{"formula": "HfBr2* on Hf/N-terminated HfN(100)", "xc": "rev-vdW-DF2", "shortest bond from adsorbate Hf to surface N [Å]": 2.08, "shortest bond from adsorbate Hf to surface Hf [Å]": 3.11, "shortest bond from adsorbate Br to surface Hf [Å]": 2.84, "Hf-Br bond length within the adsorbate [Å]": 2.59}